Pb2SnS2Te (P-3m1), (11-20) facet, d_slab = 6.4 Å | DFT (r2SCAN) | surface energy per unit area: 0.50 J m⁻²
Y2Pd4GaGe3 (C222), Bi substituting for Ge (4-fold site), 1 in 9 | hybrid DFT (HSE06) | mean density of states in a window of roughly ±0.4 eV centred on EF: 0.398 states/eV per atom
LaY5Bi6 (C2/m), Te_Bi (site 2 of 2), substitution level 1/18 | DFT (r2SCAN) | unit-cell parameter a: 7.805 angstrom | unit-cell parameter b: 13.53 angstrom | c-axis lattice parameter: 7.808 angstrom | average distance from the dopant site to its 6 nearest neighbors: 3.224 angstrom | atomic volume change ΔΩ/Ω0: -0.300 %
Ca5Zn2Sb (Fmmm), neutral V_Zn (site 1 of 2), 32-atom simulation cell, with respect to the elemental phases | DFT (LDA) (remark: doubtful: it includes the strain energy of another functional's geometry) | ΔEf: 0.89 eV